First-principles data

Co5Fe4 (space group I4/mmm) by r2SCAN => mean Bader charge on iron atoms 0.19 e, mean Bader charge on cobalt atoms -0.15 e
SrV2O6 (space group C222) by r2SCAN => mean Bader charge on strontium atoms 1.71 e, mean Bader charge on vanadium atoms 2.26 e, mean Bader charge on oxygen atoms -1.04 e
Ni2Tl2O5 (space group P4/mmm) by r2SCAN+U => mean Bader charge on thallium atoms 1.33 e, mean Bader charge on nickel atoms 1.37 e, mean Bader charge on oxygen atoms -1.08 e
VCrGaO6 (space group P42nm) by r2SCAN+U => mean Bader charge on gallium atoms 2.05 e, mean Bader charge on chromium atoms 2.11 e, mean Bader charge on vanadium atoms 2.42 e, mean Bader charge on oxygen atoms -1.10 e
GaFe3V (space group Cmcm) by r2SCAN => mean Bader charge on vanadium atoms 0.86 e, mean Bader charge on iron atoms -0.21 e, mean Bader charge on gallium atoms -0.23 e
Cr4GeSiC2 (space group P-6m2) by r2SCAN => mean Bader charge on chromium atoms 1.05 e, mean Bader charge on germanium atoms -0.60 e, mean Bader charge on silicon atoms -0.50 e, mean Bader charge on carbon atoms -1.55 e
BiNaO2 (space group C2/c) by r2SCAN => mean Bader charge on sodium atoms 0.88 e, mean Bader charge on bismuth atoms 1.75 e, mean Bader charge on oxygen atoms -1.31 e
In4Au2YCa (space group Amm2) by r2SCAN => mean Bader charge on calcium atoms 1.39 e, mean Bader charge on yttrium atoms 1.65 e, mean Bader charge on gold atoms -1.44 e, mean Bader charge on indium atoms -0.04 e
Ni2B (space group Pnma) by r2SCAN => mean Bader charge on nickel atoms 0.11 e, mean Bader charge on boron atoms -0.22 e
RuTaP (space group Pnma) by r2SCAN => mean Bader charge on tantalum atoms 1.41 e, mean Bader charge on ruthenium atoms -0.45 e, mean Bader charge on phosphorus atoms -0.96 e
Zn4NiBa2 (space group I4/mmm) by r2SCAN => mean Bader charge on barium atoms 1.17 e, mean Bader charge on nickel atoms -0.73 e, mean Bader charge on zinc atoms -0.40 e
IrErSi (space group Pnma) by r2SCAN => mean Bader charge on erbium atoms 1.62 e, mean Bader charge on iridium atoms -1.76 e, mean Bader charge on silicon atoms 0.14 e
IrRuFeW (space group Pmmm) by r2SCAN => mean Bader charge on tungsten atoms 0.96 e, mean Bader charge on iron atoms 0.43 e, mean Bader charge on ruthenium atoms -0.37 e, mean Bader charge on iridium atoms -1.01 e
LiAlTe2 (space group I-42d) by r2SCAN+rVV10 => mean Bader charge on lithium atoms 0.88 e, mean Bader charge on aluminum atoms 2.02 e, mean Bader charge on tellurium atoms -1.45 e
MgCuO2 (space group Cmme) by r2SCAN => mean Bader charge on copper atoms 1.10 e, mean Bader charge on magnesium atoms 1.75 e, mean Bader charge on oxygen atoms -1.43 e
Hf2Ni2Pd (space group P4/mbm) by r2SCAN => mean Bader charge on hafnium atoms 1.63 e, mean Bader charge on nickel atoms -1.16 e, mean Bader charge on palladium atoms -0.96 e
HgK6F8 (space group R-3) by r2SCAN => mean Bader charge on potassium atoms 0.88 e, mean Bader charge on mercury atoms 1.25 e, mean Bader charge on fluorine atoms -0.82 e
Pt3FeV (space group C2/c) by r2SCAN => mean Bader charge on vanadium atoms 1.32 e, mean Bader charge on iron atoms 0.74 e, mean Bader charge on platinum atoms -0.69 e
PdMgO3 (space group R3c) by r2SCAN => mean Bader charge on magnesium atoms 1.76 e, mean Bader charge on palladium atoms 1.48 e, mean Bader charge on oxygen atoms -1.08 e
KNaZrF6 (space group P-31c) by r2SCAN => mean Bader charge on potassium atoms 0.92 e, mean Bader charge on sodium atoms 0.91 e, mean Bader charge on zirconium atoms 2.86 e, mean Bader charge on fluorine atoms -0.78 e
TiK2Po3 (space group C2/c) by r2SCAN+rVV10 => mean Bader charge on potassium atoms 0.79 e, mean Bader charge on titanium atoms 1.42 e, mean Bader charge on polonium atoms -1.00 e
RuKRb2O4 (space group C2) by r2SCAN => mean Bader charge on rubidium atoms 0.85 e, mean Bader charge on potassium atoms 0.84 e, mean Bader charge on ruthenium atoms 1.79 e, mean Bader charge on oxygen atoms -1.08 e
Ag2ScY (space group P4/mmm) by r2SCAN => mean Bader charge on yttrium atoms 1.58 e, mean Bader charge on scandium atoms 1.54 e, mean Bader charge on silver atoms -1.56 e
TaNi9Ga2 (space group P4/mmm) by r2SCAN => mean Bader charge on tantalum atoms 1.36 e, mean Bader charge on nickel atoms -0.25 e, mean Bader charge on gallium atoms 0.45 e